DFT results

Calculations on strontium incorporated on the hafnium sublattice adjacent to scandium incorporated on the hafnium sublattice in ordered Hf0.5Zr0.5O2 (space group Pc, monoclinic) (polar orthorhombic phase, Hf and Zr in alternate (001) planes, charge 0, spin 1/2, about C1 symmetry, nucleus: Sr with 8 O at 2.32 to 3.12 Å, part of the defect, 2.32 Å from the atom with the most spin) with r2SCAN on HSE06 geometries (remark: a lower, rearranged state exists; the isotropic part lacks core polarization) yield an isotropic ⁸⁷Sr hyperfine coupling a of -24.4 MHz and an axial ⁸⁷Sr hyperfine coupling b (A∥ = a + 2b) of -7.66 MHz.